First-principles data

At the r2SCAN level, intermetallic Ni₂ZnGa (110) (P4/mmm) (thickness t = 4.0 Å) shows a WF of 4.68 eV. At the PBEsol level, Pt2Co3Ni3 (C2/m) shows a D_calc of 13.08 g/cm^3, a mean nearest-neighbour (NN) spacing of 2.536 Å, a cell length a of 8.779 Å, a cell length b of 5.182 Å, a lattice parameter c of 5.072 Å and a β (conventional cell) of 125.2 degrees. According to r2SCAN, CuAg₃I₄ (copper silver iodide) (P-43m) has a hole eff. mass (directional harmonic avg.) of 0.492 m_0. According to B3LYP, ordered Mo₀.₅W₀.₅O₃ (P-1) has a calculated bandgap of 3.23 eV. At the LDA level, a 2D form of 1T-TiSe₂ (3 ML) shows a N(E) within ~0.2 eV of EF of 0.312 states/eV per atom. According to PBE+D4, SbGaSe₂Te (R3m) has a N(E) within ~0.2 eV of EF of 0.165 states/eV per atom. According to PBEsol, a v_Si⁰ center (next to 6 Ni and 2 Si) in ordered NiGe₀.₂₅Si₀.₇₅ (Pm) (supercell size: 32 atoms) has a N(E) within ~0.4 eV of EF of 0.328 states/eV per atom. At the PBE level, the (001) face of PdSi (palladium silicide) (P4/nmm) (thickness t = 5.0 Å) shows a WF of 4.37 eV.